tetragonal AlFe$_{5}$Nb$_{2}$B$_{2}$ (P4/mbm, #127) by r2SCAN => mean Nb Bader volume 12.3 Å^3, mean Fe Bader volume 12.4 Å^3, mean Al Bader volume 5.8 Å^3, mean B Bader volume 8.0 Å^3
Pd2AgGe4 (R-3m) by r2SCAN => mean Pd Bader volume 18.2 Å^3, mean Ag Bader volume 19.7 Å^3, mean Ge Bader volume 18.0 Å^3
monoclinic TaZr$_{2}$Sc$_{3}$N$_{6}$ (C2/m, #12) by r2SCAN => mean Sc Bader volume 8.8 Å^3, mean Zr Bader volume 11.1 Å^3, mean Ta Bader volume 11.3 Å^3, mean N Bader volume 12.8 Å^3
trigonal CdBiF$_{6}$ (P$\bar{3}$1c, #163) by r2SCAN => mean Bi Bader volume 14.7 Å^3, mean Cd Bader volume 14.5 Å^3, mean F Bader volume 16.8 Å^3
Sr2Pd4Ge3As (P-4m2) by r2SCAN => mean Sr Bader volume 18.2 Å^3, mean Pd Bader volume 21.2 Å^3, mean Ge Bader volume 19.0 Å^3, mean As Bader volume 20.8 Å^3
tetragonal Lu$_{2}$PoO$_{2}$ (I4/mmm, #139) by r2SCAN => mean Lu Bader volume 13.5 Å^3, mean Po Bader volume 41.2 Å^3, mean O Bader volume 12.7 Å^3
Y2Pd3Ge5 (Ibam) by r2SCAN => mean Y Bader volume 16.2 Å^3, mean Pd Bader volume 20.0 Å^3, mean Ge Bader volume 18.5 Å^3
K8PuO6 (R-3) by r2SCAN+rVV10 => mean K Bader volume 27.2 Å^3, mean Pu Bader volume 14.3 Å^3, mean O Bader volume 17.0 Å^3
tetragonal Rh$_{5}$Ti$_{4}$Mg (P4/mmm, #123) by r2SCAN => mean Mg Bader volume 5.4 Å^3, mean Ti Bader volume 9.4 Å^3, mean Rh Bader volume 21.0 Å^3
YSc5Se6 (C2/m) by r2SCAN => mean Y Bader volume 15.4 Å^3, mean Sc Bader volume 11.7 Å^3, mean Se Bader volume 29.6 Å^3
monoclinic Zn$_{5}$Ir$_{2}$ (C2/c, #15) by r2SCAN => mean Ir Bader volume 19.5 Å^3, mean Zn Bader volume 11.8 Å^3
orthorhombic P$_{4}$ON$_{6}$ (Pnnm, #58) by r2SCAN => mean P Bader volume 3.4 Å^3, mean O Bader volume 15.2 Å^3, mean N Bader volume 18.0 Å^3
monoclinic Rh$_{2}$SrSb$_{2}$ (C2/m, #12) by r2SCAN => mean Sr Bader volume 19.6 Å^3, mean Rh Bader volume 22.1 Å^3, mean Sb Bader volume 25.9 Å^3
orthorhombic In$_{4}$Pd$_{2}$La (Pnma, #62) by r2SCAN => mean La Bader volume 22.9 Å^3, mean Pd Bader volume 22.5 Å^3, mean In Bader volume 21.9 Å^3
BaNiSn2 (R-3m) by r2SCAN => mean Ba Bader volume 29.9 Å^3, mean Ni Bader volume 18.8 Å^3, mean Sn Bader volume 29.9 Å^3
monoclinic InSbSe (Pm, #6) by r2SCAN+rVV10 => mean In Bader volume 23.6 Å^3, mean Sb Bader volume 41.2 Å^3, mean Se Bader volume 35.0 Å^3
tetragonal Ac$_{2}$NHTe (I$\bar{4}$m2, #119) by r2SCAN => mean Ac Bader volume 25.2 Å^3, mean N Bader volume 18.4 Å^3, mean H Bader volume 9.4 Å^3, mean Te Bader volume 44.2 Å^3
orthorhombic Ga$_{2}$AuCa (Cmcm, #63) by r2SCAN => mean Ca Bader volume 13.4 Å^3, mean Au Bader volume 26.5 Å^3, mean Ga Bader volume 19.1 Å^3
hexagonal AlRhNb (P6$_{3}$/mmc, #194) by r2SCAN => mean Nb Bader volume 14.7 Å^3, mean Rh Bader volume 22.9 Å^3, mean Al Bader volume 8.0 Å^3
hexagonal AlZnAg$_{6}$ (P$\bar{6}$m2, #187) by r2SCAN => mean Ag Bader volume 17.8 Å^3, mean Zn Bader volume 13.6 Å^3, mean Al Bader volume 11.7 Å^3
rhombohedral ordered Mg$_{1.5}$Zn$_{3.5}$Al (R$\bar{3}$m, #166) by r2SCAN => mean Mg Bader volume 7.0 Å^3, mean Zn Bader volume 20.3 Å^3, mean Al Bader volume 16.6 Å^3
rhombohedral ZnCuNiCa (R3m, #160) by r2SCAN => mean Ca Bader volume 15.3 Å^3, mean Ni Bader volume 19.6 Å^3, mean Cu Bader volume 19.2 Å^3, mean Zn Bader volume 18.6 Å^3
triclinic C$_{14}$H$_{9}$CuN$_{6}$S (P$\bar{1}$, #2) by r2SCAN+rVV10 => mean Cu Bader volume 13.4 Å^3, mean C Bader volume 9.4 Å^3, mean N Bader volume 15.6 Å^3, mean H Bader volume 6.0 Å^3, mean S Bader volume 25.6 Å^3
SrCoAuP (P4/nmm) by r2SCAN => mean Sr Bader volume 18.7 Å^3, mean Co Bader volume 11.9 Å^3, mean Au Bader volume 26.2 Å^3, mean P Bader volume 22.3 Å^3
trigonal V$_{2}$CrSr$_{3}$O$_{9}$ (P$\bar{3}$m1, #164) by r2SCAN+U => mean Sr Bader volume 14.9 Å^3, mean Cr Bader volume 7.3 Å^3, mean V Bader volume 6.3 Å^3, mean O Bader volume 11.7 Å^3
monoclinic LaTl$_{2}$P$_{2}$S$_{7}$ (C2/m, #12) by r2SCAN+rVV10 => mean Tl Bader volume 31.1 Å^3, mean La Bader volume 21.0 Å^3, mean P Bader volume 9.9 Å^3, mean S Bader volume 28.4 Å^3
tetragonal Cu$_{2}$Zr$_{3}$ (P4/mmm, #123) by r2SCAN => mean Zr Bader volume 18.2 Å^3, mean Cu Bader volume 19.1 Å^3
CaV2(HPO4)(PO4)2 (P21/c) by r2SCAN+U => mean Ca Bader volume 11.8 Å^3, mean V Bader volume 8.1 Å^3, mean H Bader volume 1.2 Å^3, mean P Bader volume 2.8 Å^3, mean O Bader volume 14.1 Å^3
tetragonal GaZrSc$_{2}$ (P4/mmm, #123) by r2SCAN => mean Sc Bader volume 14.1 Å^3, mean Zr Bader volume 25.0 Å^3, mean Ga Bader volume 30.7 Å^3
La8CoAu2 (C2/m) by r2SCAN => mean La Bader volume 29.0 Å^3, mean Co Bader volume 30.4 Å^3, mean Au Bader volume 35.6 Å^3
triclinic Ba$_{8}$Ga$_{10}$O$_{41}$B$_{12}$ (P$\bar{1}$, #2) by r2SCAN => mean Ba Bader volume 23.8 Å^3, mean Ga Bader volume 8.7 Å^3, mean B Bader volume 1.6 Å^3, mean O Bader volume 15.9 Å^3
hexagonal Zr$_{6}$Sb$_{2}$P (P$\bar{6}$2m, #189) by r2SCAN => mean Zr Bader volume 17.9 Å^3, mean Sb Bader volume 31.0 Å^3, mean P Bader volume 22.5 Å^3